HSE06 hybrid DFT run on Mg12Zn2In3Ga [P-6], +1% biaxial strain in the (10-10) plane finished: near-Fermi-level density of states (DOS, window half-width ≈ 0.4 eV) = 0.345 states/eV per atom, energy relative to the unstrained structure = 1.312 meV per atom, average in-plane stress (tensile positive) = 0.848 GPa